First-principles data

| crystal | case | method | net QTAIM charge on the adsorbate [e] | adsorption-induced work function change [eV] | upper end of the adsorbate's harmonic vibrational spectrum [1/cm] |
|---|---|---|---|---|---|
| CH<sub>2</sub>OH adsorbed on the (0001) surface of ruthenium precovered with 1.3 hfac per nm² | 1.59 nm² cell, hfac: hexafluoroacetylacetonate | rev-vdW-DF2 | -0.16 | -0.20 | 3347 |